Calculated properties

[HSE06] wurtzite gallium nitride (space group P6₃mc), calcium replacing gallium, charge 0, spin 1/2, about Cs symmetry, nucleus: Ga with 4 N at 1.93 to 1.95 Å, 3.38 Å from the atom with the most spin (remark: the isotropic part lacks core polarization): A_iso(⁶⁹Ga) = -11.3 MHz, ⁶⁹Ga anisotropic hyperfine parameter b (A∥ = a + 2b) = 0.53 MHz
[harmonic transition-state theory on rev-vdW-DF2] HCOOH* dissociation into HCO* and OH* on Ru(0001) with 5.9 preadsorbed CO per nm², lateral cell area: 1.02 nm² (remark: this method missed its lab check on clean surfaces' barriers): log10 of the rate constant of the forward reaction in s⁻¹ at 200 °C = 7.2, log10 of the rate constant of the forward reaction in s⁻¹ at 300 °C = 8.2, log10 of the rate constant of the forward reaction in s⁻¹ at 400 °C = 8.8
[CCSD(T)//ωB97X-D3(BJ)] abstraction RuF₅(g) + CH₃(g) → RuF₄(g) + CH₃F(g) (remark: the same calculation in ωB97M-V missed its lab check on activation energies; its basis overbinds saddles with such heavy atoms, so the barrier is probably too low): activation enthalpy at 298 K (from separated reactants, quintet path) = -24.7 kJ/mol
[r2SCAN] zirconium disilicide (ZrSi₂) (space group Cmcm), calcium replacing zirconium (remark: not checked against measurements): Ca impurity formation energy, referenced to bulk Ca and bulk Zr = 1.73 eV
[PBEsol ΔSCF on r2SCAN geometries] baddeleyite-type hafnia, complex of niobium replacing hafnium and silicon replacing hafnium, charge +1, atom: O with 1 Si at 1.70 Å and 3 Hf at 2.38 to 2.79 Å, 1.7 Å from the defect (remark: such values missed their lab check): O 1s BE shift referenced to the same crystallographic site in the pristine host = 0.50 eV, O 1s core-level shift with respect to the site-averaged pristine bulk value = 0.74 eV
[optB86b-vdW on r2SCAN geometries] niobium trialuminide (NbAl₃) (space group I4/mmm), vacancy-mediated osmium diffusion, substitutional on the Al site, paired with an Al vacancy, chemical potentials limited by the elemental phases or spontaneous vacancy formation, competing compounds neglected (remark: the same calculation in r2SCAN missed its lab check; diffusion in real samples may be far faster): activation energy of diffusion with equilibrium vacancies, Nb-rich = 2.71 eV, activation energy of diffusion with equilibrium vacancies, Al-rich = 3.27 eV
[binary-encounter-Bethe (BEB) theory on G0W0 levels//ωB97X-D3(BJ)] gaseous MnCp(CO)(NH3), name: ammine(carbonyl)(cyclopentadienyl)manganese (remark: not checked against measurements; a ground state's spin is unsure): σ_ion (total, electron impact, 8 eV) = 0.549 Å², σ_ion (total, electron impact, 10 eV) = 1.63 Å², σ_ion (total, electron impact, 12 eV) = 2.81 Å², σ_ion (total, electron impact, 15 eV) = 5.23 Å², σ_ion (total, electron impact, 20 eV) = 9.87 Å², σ_ion (total, electron impact, 30 eV) = 16.8 Å²
[r2SCAN+rVV10] single Rh adatom on uncoated IrO₂(110), not reacted with the substrate (remark: this method missed its lab check; the thin slab distorts): adatom adsorption energy vs. free atom, sign chosen so that positive means bound = 3.96 eV
[HSE06+rVV10 on r2SCAN+rVV10 geometries] one Hf atom on free-standing graphene with a six-atom hole (one ring) whose 6 rim atoms each carry one F (remark: the same calculation in r2SCAN+rVV10 missed its lab check): energy of the transition state for crossing the sheet, with the free atom as zero = -1.45 eV, transition-state energy for passing through the sheet, relative to an adatom on the pristine sheet = 0.17 eV
[HSE06 on r2SCAN geometries] indium zinc oxide (amorphous, 1 In per 5 Zn), O atom (bonded to 4 Zn; 3.63 Å from the defect) at interstitial H (charge +1; as a hydroxyl; nearest metals Zn at 2.3 Å, Zn at 2.4 Å, Zn at 2.5 Å, Zn at 2.6 Å and Zn at 3.1 Å) (remark: such values missed their lab check; a learned potential made the glass): C_Q (e²qQ/h) of ¹⁷O = -2.14 MHz
[HSE06-D3(BJ) on r2SCAN+rVV10 geometries] bilayer of GaSe-type GaInSe2 (Se-In-Ga-Se from the bottom) on ZrSe2 in AbC CbbC stacking, stacking written from the bottom layer up, anion sites capitalized, lattice mismatch fully accommodated by strain (remark: not checked against measurements; sensitive to the layer spacing, which this method didn't relax): energy relative to AbC AccA stacking = 122.95 meV per unit cell
[r2SCAN+rVV10] Al,Ta co-doped antipolar orthorhombic Pbca ZrO₂ with 6.25% Al and 6.25% Ta on the cation sites, epitaxially strained to the (001) plane of the polar phase at 0% biaxial strain, in its own lowest-energy orientation, single Zr₂₈Al₂Ta₂O₆₄ SQS: ECN(O) = 3.4, mean bond length of oxygen atoms = 2.125 angstrom
[PBEsol on rescaled r2SCAN geometries] WC (space group P-6m2), B trapped at a vacancy of C, B next to 6 W and 2 C (remark: not checked against measurements): interstitial B–vacancy binding energy without zero-point correction (positive = attractive) = 2.60 eV, B–vacancy binding energy (relative to interstitial B, positive for attraction, with r2SCAN ZPE correction) = 2.61 eV
[r2SCAN molecular dynamics] SiO2, recoiling Si atom, α-quartz structure, bonded to 4 O, 180-atom cell at 0 K, kicked along [0.27 -1 0.73 -0.64], 49° from pointing at a bonded neighbour, on a line that passes 1.2 Å from the O atom 3.3 Å ahead (remark: this method missed its lab check in oxides; from the kinematics of one head-on collision with a free atom): E_min of H ions to transfer Ed (any surviving defect) = 256 eV, E_min of He ions to transfer Ed (any surviving defect) = 78.3 eV, E_min of B ions to transfer Ed (any surviving defect) = 42.6 eV, E_min of F ions to transfer Ed (any surviving defect) = 35.5 eV, E_min of Ar ions to transfer Ed (any surviving defect) = 35.3 eV, E_min of As ions to transfer Ed (any surviving defect) = 43.1 eV
[rev-vdW-DF2 on r2SCAN+rVV10 geometries] non-crystalline CaMgSi₂O₆, reaction Mg-O + HF → Mg-F + H-O of one molecule with one Mg-O bond, at one 1.92 Å bond picked for a low transition state, with the attacked Mg bonded to 5 O, and the leaving O to 1 Si, 1 Mg and 1 Ca at angles of 119° and 131° to the bond (remark: the same calculation in r2SCAN+rVV10 missed its lab check on reaction energies; a learned potential made the glass; other bonds change too; the search is unsure in glasses with a metal; the molecule falls apart with no barrier; the attacked bond doesn't fully break): product-state energy with the free molecule plus empty glass as the zero of energy (negative = more stable) = -1.35 eV
[r2SCAN] tantalum phosphide (TaP) (space group I4₁md), freestanding (001) thin film (t = 0.57 nm), thickness: 4 atomic layers, termination: asymmetric (Ta on top), top-side adsorbate: ordered F at 9 atoms/nm², temperature: 300 K, transport axis: in-plane <100> with the higher conductance (remark: not checked against measurements): width-normalized ballistic conductance = 5.77 G₀/nm, area-normalized ballistic conductance = 0.785 ×10¹⁵ S/m², ratio of ballistic conductance per cross-sectional area to that of the bulk = 15.4, electrical conductivity normalized to the bulk value for the same constant relaxation time = 13.0
[PW6B95-D3(BJ)//ωB97X-D3(BJ)] gas-phase abstraction Nb(N(CH₃)₂)5 + H → Nb(CH₃NCH₂)(N(CH₃)₂)4 + H₂ (remark: the same calculation in ωB97M-V missed its lab check on transition metals' reaction enthalpies): reaction enthalpy ΔHr (298 K) = -110.6 kJ/mol
[RPBE//r2SCAN+rVV10] (0001) surface of β-Si₃N₄ covered with 6.0 F/nm² and 6.0 NH/nm², etch step (*N)2SiF2 + Cl(g) → (*N)SiClF2 + *N• (Cl• breaking the Si-N back bond, from the Si side; once the site has reacted with 1 HF; the site also has a dative bond to *NH2), A = 1.50 nm² per surface cell (remark: not checked against measurements; other bonds change too; without the halogen atom's spin-orbit coupling): E(product) − E(separated reactants) = -0.92 eV, E_rxn at the lowest-energy site found, separated reactants → product = -0.95 eV
[PBEsol on r2SCAN geometries] In-for-W substitution in amorphous Ni₅₅W₄₅, mean across local environments, one per site (remark: the same calculation in r2SCAN missed its lab check; a learned potential made the glass; some hops end in hardly any well; only 1 site gave a value; sites were chosen for an easy hop of the host's atom): Q − Q_self for the vacancy hop, with W as the self-diffusing atom (barrier difference less binding) = -1.34 eV
[HSE06 on r2SCAN geometries] indium zinc oxide (amorphous, 1 In per 2 Zn), O atom (neighbours Zn at 1.96 Å (which has 4 O), Zn at 1.98 Å (4 O), Zn at 2.01 Å (5 O), In at 2.12 Å (4 O); 3.17 Å from the defect) at an O vacancy with one H 2.0 Å away (charge 0; as H on metal; the missing O was bonded to 2 In and 2 Zn; the metals nearest to the vacant site are Zn at 1.9 Å, In at 2.0 Å, In at 2.2 Å, Zn at 3.0 Å and Zn at 3.3 Å) (remark: a learned potential made the glass; it may ionize in a larger cell; this form is never the stable one in HSE06): l = 0 component of the spin population in the atom's PAW augmentation sphere = 0.005 electrons, α minus β p-electron population in the atom's PAW sphere = 0.048 electrons
[r2SCAN] a-InGaZnO (In:Ga:Zn = 2:1:3), O atom (bonded to 2 In and 2 Zn; 2.86 Å from the defect) at an O vacancy (charge +2; the missing O was bonded to 2 In and 1 Zn; nearest metals Zn at 2.4 Å, Zn at 2.6 Å, In at 2.7 Å, In at 3.0 Å and In at 3.1 Å) (remark: not checked against measurements; a learned potential made the glass; without the cell's charged background, about 0.2 eV higher per unit of positive charge; with the core hole its sign may differ): O 1s binding energy shift in the initial-state approximation, relative to the O mean in the pristine film = 0.59 eV, O 1s binding energy shift in the initial-state approximation, relative to the same atom without the defect = 0.25 eV
[transition-state theory on RPBE//r2SCAN+rVV10] (0001) facet of LaF₃, ligand transfer F* + TaCl5 → Cl* + TaFCl4, which hands Cl to a top La atom (originally bonded to 9 F), A = 1.33 nm² per surface cell (remark: r2SCAN+rVV10 missed its lab check on barriers; a higher saddle may lie on the way; a lower path may exist; other bonds change too; the saddle may be that of another motion): log10 of the rate constant (s⁻¹) from the adsorbed state at 150 °C = 10.4, log10 of the rate constant (s⁻¹) from the adsorbed state at 250 °C = 10.9
[r2SCAN+rVV10] bixbyite Y₂O₃(111) hydroxylated to 3.1 bridging OH groups per nm², band of the Mo-Cl stretch of Cl bonded to Mo (mixed with the skeletal bend at Mo bonded to Cl and three O; one mode per cell) at the reacting site after the step O-H* + MoO2Cl2 → O-MoO2Cl* + HCl, A_cell = 1.9 nm² (remark: not checked against measurements; the product may have lower forms): IR band intensity per simulation cell (electric field along the surface normal) = 73 km/mol
[RPBE//rev-vdW-DF2] Pt(CH3)2(cod) adsorbed on Pt(111), cod: 1,5-cyclooctadiene (remark: the same calculation in rev-vdW-DF2 missed its lab check): adsorption energy, with more negative values meaning stronger binding = 0.37 eV, formation energy relative to Pt(s), CH₄(g) and H₂(g) = 11.62 eV